DFT results

DD-PBE0 on HSE06 geometries predicts that In on Hf's site next to Sc on Hf's site in monoclinic HfO2 (space group P21/c) (charge -1, spin 1/2, about C1 symmetry, nucleus: O with 2 Hf at 2.02 to 2.09 Å and 1 In at 2.10 Å, 2.67 Å from the atom with the most spin) (remark: a lower, rearranged state exists) has a Fermi contact hyperfine coupling a_iso of ¹⁷O of -6.38 MHz, a ¹⁷O dipolar hyperfine coupling T (A∥ = a_iso + 2T) of -5.26 MHz, a ¹⁷O nuclear quadrupole coupling e²Qq/h of -2.30 MHz and a Voronoi spin population of the atom of 0.029 electrons.

DFT-HSE06 gives an Y–C defect pair (Y_Zr–C_O) in monoclinic ZrO₂ (space group P2₁/c) (charge +2, spin 1/2, on the O site with 3 Zr at a mean 2.09 Å, about C1 symmetry, nucleus: O with 4 Zr at 2.13 to 2.32 Å, 2.59 Å from the atom with the most spin) a Fermi contact hyperfine coupling a_iso of ¹⁷O of -7.79 MHz, a ¹⁷O dipolar hyperfine coupling T (A∥ = a_iso + 2T) of -2.26 MHz, a ¹⁷O nuclear quadrupole coupling e²Qq/h of -1.07 MHz, a η_EFG of 0.51, a Voronoi spin population of the atom of 0.018 electrons and a net s-electron spin within the atom's projector augmented-wave sphere of 0.001 electrons.

DD-PBE0 on HSE06 geometries predicts that a Mg–C defect pair (Mg_Al–C_Al) in α-Al₂O₃ (space group R3̄c) (charge +1, spin 1/2, about C1 symmetry, nucleus: O with 4 Al at 1.87 to 2.02 Å, 2.49 Å from the atom with the most spin) has a Fermi contact hyperfine coupling a_iso of ¹⁷O of -18.9 MHz, a ¹⁷O dipolar hyperfine coupling T (A∥ = a_iso + 2T) of -16.2 MHz, a ¹⁷O nuclear quadrupole coupling e²Qq/h of 1.12 MHz and a Voronoi spin population of the atom of 0.089 electrons.

DFT-HSE06 predicts that C on O's site next to C on O's site in HfZrO4 (space group Pc) (polar orthorhombic phase, Hf and Zr in alternate (001) planes, charge +1, spin 1/2, on the O site with 2 Hf and 2 Zr at a mean 2.19 Å and the O site with 2 Hf and 2 Zr at a mean 2.19 Å, about C1 symmetry, nucleus: O with 2 Hf at 2.05 to 2.12 Å and 1 Zr at 2.06 Å, 2.71 Å from the atom with the most spin) (remark: this charge is never the stable one) has a Fermi contact hyperfine coupling a_iso of ¹⁷O of -8.42 MHz, a ¹⁷O dipolar hyperfine coupling T (A∥ = a_iso + 2T) of -4.02 MHz, a ¹⁷O nuclear quadrupole coupling e²Qq/h of 1.34 MHz, a η_EFG of 0.66, a Voronoi spin population of the atom of 0.029 electrons and a net s-electron spin within the atom's projector augmented-wave sphere of 0.001 electrons.